{"formula": "PtPb2", "sg": "No. 225", "case": "on the lattice of PtIn2", "xc": "LDA", "remark": "without LO-TO splitting", "highest zone-center phonon [cm⁻¹]": 154}